* Hf3Nb2B6 [Cmmm]: r²SCAN reflectance at 450 nm 43 %, reflectance at 550 nm 50 %, reflectance at 633 nm 49 %, reflectance at 650 nm 49 %
* tetragonal Ru2HfSi [P4/mmm, No. 123]: r²SCAN reflectance at 450 nm 45 %, reflectance at 550 nm 45 %, reflectance at 633 nm 45 %, reflectance at 650 nm 46 %
* orthorhombic ScPSe [Pnma, No. 62]: r²SCAN reflectance at 450 nm 46 %, reflectance at 550 nm 44 %, reflectance at 633 nm 43 %, reflectance at 650 nm 43 %
* cubic La4Te3 [I-43d, No. 220]: r²SCAN+rVV10 reflectance at 450 nm 20 %, reflectance at 550 nm 44 %, reflectance at 633 nm 68 %, reflectance at 650 nm 68 %
* orthorhombic LaZn [Pmma, No. 51]: r²SCAN reflectance at 450 nm 65 %, reflectance at 550 nm 60 %, reflectance at 633 nm 61 %, reflectance at 650 nm 62 %
* tetragonal YZrMn4Ge4 [P4/mmm, No. 123]: r²SCAN reflectance at 450 nm 45 %, reflectance at 550 nm 45 %, reflectance at 633 nm 48 %, reflectance at 650 nm 48 %
* tetragonal ScZrAl2 [P4/mmm, No. 123]: r²SCAN reflectance at 450 nm 48 %, reflectance at 550 nm 50 %, reflectance at 633 nm 50 %, reflectance at 650 nm 50 %
* 1T-TaS2: r²SCAN+rVV10 reflectance at 450 nm 25 %, reflectance at 550 nm 42 %, reflectance at 633 nm 45 %, reflectance at 650 nm 44 %